C10Cr3Li4NaO36Sc6 (#1) by r2SCAN → total magnetic moment per atom 0.00 Bohr magnetons per atom
CrFe4Mn3Ti3Zr (#6) by r2SCAN → total magnetic moment per atom 0.88 Bohr magnetons per atom